First-principles data

We ran r2SCAN meta-GGA on a (100)-oriented K2V3O8 fresnoite surface and found that its ionization energy is 4.62 eV.
When a (01-12)-oriented CaHgO2 surface [#166] is calculated with r²SCAN+rVV10, the ionization energy is 5.44 eV.